First-principles data

* NbTaLi2O6 in #12: PBE heat of formation -2.6 eV per atom
* ScBP2 in #38: PBEsol density of states within about 0.4 eV of the Fermi energy 0.221 states/eV per atom